DFT results

Task: estimate the r²SCAN with half a core hole result for an O atom (neighbours Zn at 1.86 Å (which has 4 O), Ga at 1.89 Å (5 O), Ga at 1.92 Å (5 O)) in a-Ga-Zn-O (cation ratio Ga:Zn = 2:1) (defect-free, quenched sample 5, 1 eV broadening, energy scale calibrated to ZnO's measured peak) (remark: not checked against measurements; a learned potential made the glass).
Answer: O K-edge XAS peak cross-section (1st of 3 peaks) 1.32 Mb, absolute height of the 2nd of 3 peaks in the oxygen K-edge absorption spectrum 1.08 Mb and O K-edge absorption cross section at the 3rd of 3 peaks 0.55 Mb

Task: estimate the r²SCAN with half a core hole result for an O atom (neighbours Zn at 1.91 Å (which has 4 O), In at 2.08 Å (6 O), In at 2.12 Å (5 O)) in a-In-Zn-O (cation ratio In:Zn = 2:1) (defect-free, quenched sample 1, 1 eV broadening, energy scale calibrated to ZnO's measured peak) (remark: not checked against measurements; a learned potential made the glass).
Answer: O K-edge XAS peak cross-section (1st of 3 peaks) 0.98 Mb, absolute height of the 2nd of 3 peaks in the oxygen K-edge absorption spectrum 1.08 Mb and O K-edge absorption cross section at the 3rd of 3 peaks 0.41 Mb

Q: What does r²SCAN with half a core hole give for an O atom (neighbours Zn at 2.01 Å (which has 4 O), In at 2.19 Å (6 O), In at 2.21 Å (6 O), In at 2.23 Å (6 O)) in amorphous phase of In-Ga-Zn-O with 2:1:3 cation stoichiometry (defect-free, quenched sample 1, 1 eV broadening, energy scale calibrated to ZnO's measured peak) (remark: not checked against measurements; a learned potential made the glass)?
A: The O K-edge XAS peak cross-section (1st of 3 peaks) is 0.95 Mb, the absolute height of the 2nd of 3 peaks in the oxygen K-edge absorption spectrum is 1.03 Mb and the O K-edge absorption cross section at the 3rd of 3 peaks is 0.98 Mb.

Task: estimate the LAK with a full core hole on r²SCAN geometries result for an O atom (neighbours In at 2.10 Å (which has 5 O), In at 2.20 Å (5 O), In at 2.24 Å (5 O), In at 2.36 Å (6 O)) in a-In-Ga-O (cation ratio In:Ga = 3:1) (defect-free, quenched sample 7, 1 eV broadening, energy scale calibrated to ZnO's measured peak) (remark: not checked against measurements; a learned potential made the glass).
Answer: O K-edge XAS peak cross-section (1st of 2 peaks) 1.22 Mb and absolute height of the 2nd of 2 peaks in the oxygen K-edge absorption spectrum 0.66 Mb

Q: What does r²SCAN with half a core hole give for an O atom (neighbours Ga at 1.84 Å (which has 4 O), Zn at 2.01 Å (4 O), Zn at 2.07 Å (4 O), In at 2.21 Å (6 O)) in amorphous phase of In-Ga-Zn-O with 2:1:2 cation stoichiometry (defect-free, quenched sample 6, 1 eV broadening, energy scale calibrated to ZnO's measured peak) (remark: not checked against measurements; a learned potential made the glass)?
A: The O K-edge XAS peak cross-section (1st of 2 peaks) is 1.27 Mb and the absolute height of the 2nd of 2 peaks in the oxygen K-edge absorption spectrum is 1.33 Mb.

Q: What does LAK with a full core hole on r²SCAN geometries give for the mean spectrum of 8 random O atoms in amorphous In-Ga-Zn oxide (In:Ga:Zn = 2:3:1) (defect-free, quenched sample 2, 1 eV broadening, energy scale calibrated to ZnO's measured peak) (remark: not checked against measurements; a learned potential made the glass)?
A: The O K-edge XAS peak cross-section (1st of 2 peaks) is 1.00 Mb and the absolute height of the 2nd of 2 peaks in the oxygen K-edge absorption spectrum is 0.80 Mb.

Q: What does r²SCAN with half a core hole give for an O atom (neighbours Ga at 1.85 Å (which has 5 O), Zn at 1.89 Å (4 O), Ga at 1.89 Å (4 O)) in amorphous In-Ga-Zn oxide (In:Ga:Zn = 4:2:3) (defect-free, quenched sample 6, 1 eV broadening, energy scale calibrated to ZnO's measured peak) (remark: not checked against measurements; a learned potential made the glass)?
A: The O K-edge XAS peak cross-section (1st of 2 peaks) is 0.99 Mb and the absolute height of the 2nd of 2 peaks in the oxygen K-edge absorption spectrum is 1.48 Mb.

Task: estimate the r²SCAN with a full core hole result for an O atom (neighbours In at 2.11 Å (which has 5 O), In at 2.19 Å (6 O), In at 2.31 Å (6 O), In at 2.34 Å (6 O), In at 2.62 Å (6 O); 2.44 Å from the defect) at an O vacancy (charge +2; the missing O was bonded to 3 In; nearest metals In at 2.2 Å, In at 2.3 Å, In at 2.4 Å, In at 3.1 Å and In at 3.2 Å) in amorphous In2O3 (1 eV broadening, energy scale calibrated to ZnO's measured peak) (remark: not checked against measurements; a learned potential made the glass).
Answer: O K-edge XAS peak cross-section (1st of 2 peaks) 1.15 Mb and absolute height of the 2nd of 2 peaks in the oxygen K-edge absorption spectrum 0.89 Mb

Task: estimate the r²SCAN with a full core hole result for an O atom (neighbours In at 2.05 Å (which has 5 O), In at 2.08 Å (6 O), In at 2.12 Å (6 O); 3.73 Å from the defect) at an O vacancy (charge 0; the missing O was bonded to 2 In and 1 Ga; nearest metals Ga at 1.1 Å, In at 2.0 Å, In at 3.0 Å, Zn at 3.2 Å and In at 3.6 Å) in amorphous phase of InGaZnO₄ (270 K/ps quench) (1 eV broadening, energy scale calibrated to ZnO's measured peak) (remark: not checked against measurements; a learned potential made the glass; includes a lasting rearrangement of the glass).
Answer: O K-edge XAS peak cross-section (1st of 5 peaks) 1.01 Mb, absolute height of the 2nd of 5 peaks in the oxygen K-edge absorption spectrum 0.64 Mb, O K-edge absorption cross section at the 3rd of 5 peaks 0.79 Mb, oxygen K-edge X-ray absorption cross section at peak 4 of 5 0.71 Mb and oxygen K-edge X-ray absorption cross section at peak 5 of 5 0.38 Mb

Task: estimate the r²SCAN with a full core hole result for an O atom (neighbours Ga at 1.88 Å (which has 5 O), Ga at 2.02 Å (6 O), In at 2.17 Å (6 O), In at 2.33 Å (6 O); 2.68 Å from the defect) at an O vacancy (charge +2; the missing O was bonded to 1 In and 2 Ga; nearest metals Ga at 2.1 Å, In at 2.1 Å, Ga at 2.2 Å, Ga at 2.6 Å and Ga at 3.4 Å) in a-In-Ga-O (cation ratio In:Ga = 1:2) (1 eV broadening, energy scale calibrated to ZnO's measured peak) (remark: not checked against measurements; a learned potential made the glass; includes a lasting rearrangement of the glass).
Answer: O K-edge XAS peak cross-section (1st of 3 peaks) 1.13 Mb, absolute height of the 2nd of 3 peaks in the oxygen K-edge absorption spectrum 0.63 Mb and O K-edge absorption cross section at the 3rd of 3 peaks 0.65 Mb

Q: What does r²SCAN with half a core hole give for an O atom (neighbours Ga at 1.87 Å (which has 4 O), Ga at 1.88 Å (5 O), Ga at 1.89 Å (4 O); 2.45 Å from the defect) at an O vacancy (charge 0; the missing O was bonded to 2 Ga and 1 Zn; nearest metals Ga at 1.3 Å, Zn at 1.8 Å, Ga at 2.4 Å, Ga at 2.9 Å and Zn at 3.5 Å) in a-Ga-Zn-O (cation ratio Ga:Zn = 5:1) (1 eV broadening, energy scale calibrated to ZnO's measured peak) (remark: not checked against measurements; a learned potential made the glass)?
A: The O K-edge XAS peak cross-section (1st of 2 peaks) is 1.31 Mb and the absolute height of the 2nd of 2 peaks in the oxygen K-edge absorption spectrum is 1.03 Mb.

Task: estimate the r²SCAN with half a core hole result for an O atom (neighbours In at 1.97 Å (which has 5 O), In at 2.10 Å (6 O), In at 2.20 Å (5 O)) in amorphous phase of In-Ga-Zn-O with 10:1:1 cation stoichiometry (defect-free, quenched sample 5, 1 eV broadening, energy scale calibrated to ZnO's measured peak) (remark: not checked against measurements; a learned potential made the glass).
Answer: O K-edge XAS peak cross-section (1st of 3 peaks) 0.91 Mb, absolute height of the 2nd of 3 peaks in the oxygen K-edge absorption spectrum 0.83 Mb and O K-edge absorption cross section at the 3rd of 3 peaks 0.67 Mb

Task: estimate the r²SCAN with half a core hole result for an O atom (neighbours Ga at 1.90 Å (which has 4 O), Zn at 2.01 Å (4 O), In at 2.17 Å (5 O), In at 2.28 Å (6 O)) in amorphous phase of In-Ga-Zn-O with 3:1:1 cation stoichiometry (defect-free, quenched sample 6, 1 eV broadening, energy scale calibrated to ZnO's measured peak) (remark: not checked against measurements; a learned potential made the glass).
Answer: O K-edge XAS peak cross-section (1st of 2 peaks) 1.51 Mb and absolute height of the 2nd of 2 peaks in the oxygen K-edge absorption spectrum 0.89 Mb

Task: estimate the r²SCAN with a full core hole result for an O atom (neighbours Ga at 1.83 Å (which has 4 O), Ga at 1.89 Å (4 O), Ga at 2.14 Å (5 O); 1.45 Å from the defect) at an O vacancy (charge +2; the missing O was bonded to 1 In and 2 Ga; nearest metals Ga at 1.7 Å, Ga at 2.3 Å, In at 2.5 Å, Ga at 3.0 Å and Ga at 3.2 Å) in a-In-Ga-O (cation ratio In:Ga = 1:5) (1 eV broadening, energy scale calibrated to ZnO's measured peak) (remark: not checked against measurements; a learned potential made the glass).
Answer: O K-edge XAS peak cross-section (1st of 3 peaks) 1.39 Mb, absolute height of the 2nd of 3 peaks in the oxygen K-edge absorption spectrum 0.60 Mb and O K-edge absorption cross section at the 3rd of 3 peaks 0.55 Mb

Task: estimate the r²SCAN with half a core hole result for an O atom (of a hydroxyl; neighbours Ga at 1.87 Å (which has 4 O), In at 2.18 Å (6 O); H at 1.028 Å; 1.03 Å from the defect) at interstitial H (charge +1; as a hydroxyl; nearest metals Ga at 2.3 Å, Zn at 2.5 Å, Ga at 2.7 Å, In at 2.7 Å and Ga at 3.0 Å) in amorphous phase of In-Ga-Zn-O with 3:2:1 cation stoichiometry (1 eV broadening, energy scale calibrated to ZnO's measured peak) (remark: not checked against measurements; a learned potential made the glass).
Answer: O K-edge XAS peak cross-section (1st of 3 peaks) 0.69 Mb, absolute height of the 2nd of 3 peaks in the oxygen K-edge absorption spectrum 1.03 Mb and O K-edge absorption cross section at the 3rd of 3 peaks 1.54 Mb

Task: estimate the LAK with a full core hole on r²SCAN geometries result for an O atom (of a hydroxyl; neighbours Zn at 1.97 Å (which has 4 O), Zn at 2.00 Å (4 O), Zn at 2.38 Å (4 O); H at 0.982 Å; 0.98 Å from the defect) at interstitial H (charge +1; as a hydroxyl; nearest metals Zn at 2.3 Å, Zn at 2.4 Å, Ga at 2.8 Å, Zn at 3.1 Å and Ga at 3.2 Å) in amorphous phase of In-Ga-Zn-O with 1:1:2 cation stoichiometry (1 eV broadening, energy scale calibrated to ZnO's measured peak) (remark: not checked against measurements; a learned potential made the glass).
Answer: O K-edge XAS peak cross-section (1st of 2 peaks) 1.16 Mb and absolute height of the 2nd of 2 peaks in the oxygen K-edge absorption spectrum 0.74 Mb

Task: estimate the r²SCAN with a full core hole result for an O atom (neighbours Zn at 1.94 Å (which has 4 O), Zn at 1.99 Å (4 O), Zn at 2.10 Å (5 O), In at 2.15 Å (6 O); 3.1 Å from the defect) at an O vacancy (charge +2; the missing O was bonded to 4 Zn; nearest metals Zn at 2.2 Å, Zn at 2.2 Å, Zn at 2.3 Å, Zn at 2.6 Å and In at 2.9 Å) in a-In-Zn-O (cation ratio In:Zn = 1:5) (1 eV broadening, energy scale calibrated to ZnO's measured peak) (remark: not checked against measurements; a learned potential made the glass).
Answer: O K-edge XAS peak cross-section (1st of 2 peaks) 0.98 Mb and absolute height of the 2nd of 2 peaks in the oxygen K-edge absorption spectrum 0.66 Mb

Q: What does LAK with a full core hole on r²SCAN geometries give for an O atom (neighbours Zn at 1.94 Å (which has 4 O), In at 2.17 Å (5 O), In at 2.23 Å (6 O), In at 2.29 Å (6 O)) in amorphous phase of In-Ga-Zn-O with 2:2:1 cation stoichiometry (defect-free, quenched sample 1, 1 eV broadening, energy scale calibrated to ZnO's measured peak) (remark: not checked against measurements; a learned potential made the glass)?
A: The O K-edge XAS peak cross-section (1st of 3 peaks) is 0.91 Mb, the absolute height of the 2nd of 3 peaks in the oxygen K-edge absorption spectrum is 0.76 Mb and the O K-edge absorption cross section at the 3rd of 3 peaks is 0.80 Mb.

Task: estimate the LAK with a full core hole on r²SCAN geometries result for an O atom (neighbours Zn at 2.04 Å (which has 4 O), Zn at 2.05 Å (4 O), Zn at 2.07 Å (4 O), In at 2.07 Å (4 O); 2.31 Å from the defect) at an O vacancy (charge +2; the missing O was bonded to 2 In and 2 Zn; nearest metals In at 2.1 Å, In at 2.2 Å, Zn at 2.4 Å, Zn at 2.7 Å and Zn at 3.3 Å) in a-In-Zn-O (cation ratio In:Zn = 1:1) (1 eV broadening, energy scale calibrated to ZnO's measured peak) (remark: not checked against measurements; a learned potential made the glass).
Answer: O K-edge XAS peak cross-section (1st of 3 peaks) 0.99 Mb, absolute height of the 2nd of 3 peaks in the oxygen K-edge absorption spectrum 0.64 Mb and O K-edge absorption cross section at the 3rd of 3 peaks 0.40 Mb

Q: What does r²SCAN with a full core hole give for the mean spectrum of 8 random O atoms in amorphous In-Ga oxide (In:Ga = 1:1) (defect-free, quenched sample 5, 1 eV broadening, energy scale calibrated to ZnO's measured peak) (remark: not checked against measurements; a learned potential made the glass)?
A: The O K-edge XAS peak cross-section (1st of 2 peaks) is 0.89 Mb and the absolute height of the 2nd of 2 peaks in the oxygen K-edge absorption spectrum is 0.75 Mb.

Q: What does r²SCAN with a full core hole give for an O atom (neighbours Zn at 1.97 Å (which has 4 O), Zn at 1.99 Å (4 O), In at 2.11 Å (5 O), In at 2.23 Å (6 O)) in a-In-Zn-O (cation ratio In:Zn = 1:2) (defect-free, quenched sample 6, 1 eV broadening, energy scale calibrated to ZnO's measured peak) (remark: not checked against measurements; a learned potential made the glass)?
A: The O K-edge XAS peak cross-section (1st of 4 peaks) is 0.92 Mb, the absolute height of the 2nd of 4 peaks in the oxygen K-edge absorption spectrum is 0.95 Mb, the O K-edge absorption cross section at the 3rd of 4 peaks is 0.77 Mb and the oxygen K-edge X-ray absorption cross section at peak 4 of 4 is 0.45 Mb.

Task: estimate the r²SCAN with a full core hole result for an O atom (neighbours Zn at 1.92 Å (which has 4 O), Zn at 2.07 Å (5 O), In at 2.08 Å (5 O)) in a-In-Zn-O (cation ratio In:Zn = 5:1) (defect-free, quenched sample 7, 1 eV broadening, energy scale calibrated to ZnO's measured peak) (remark: not checked against measurements; a learned potential made the glass).
Answer: O K-edge XANES peak cross-section (only peak) 1.06 Mb

Task: estimate the r²SCAN with a full core hole result for an O atom (neighbours In at 2.08 Å (which has 5 O), In at 2.18 Å (6 O), In at 2.18 Å (6 O), In at 2.25 Å (6 O)) in a-In-Ga-O (cation ratio In:Ga = 2:1) (defect-free, quenched sample 4, 1 eV broadening, energy scale calibrated to ZnO's measured peak) (remark: not checked against measurements; a learned potential made the glass).
Answer: O K-edge XAS peak cross-section (1st of 2 peaks) 1.14 Mb and absolute height of the 2nd of 2 peaks in the oxygen K-edge absorption spectrum 0.99 Mb

Task: estimate the LAK with a full core hole on r²SCAN geometries result for an O atom (neighbours Ga at 1.81 Å (which has 4 O), Zn at 1.95 Å (4 O), In at 2.04 Å (5 O)) in amorphous phase of In-Ga-Zn-O with 2:1:1 cation stoichiometry (defect-free, quenched sample 5, 1 eV broadening, energy scale calibrated to ZnO's measured peak) (remark: not checked against measurements; a learned potential made the glass).
Answer: O K-edge XAS peak cross-section (1st of 4 peaks) 0.75 Mb, absolute height of the 2nd of 4 peaks in the oxygen K-edge absorption spectrum 0.91 Mb, O K-edge absorption cross section at the 3rd of 4 peaks 0.74 Mb and oxygen K-edge X-ray absorption cross section at peak 4 of 4 0.55 Mb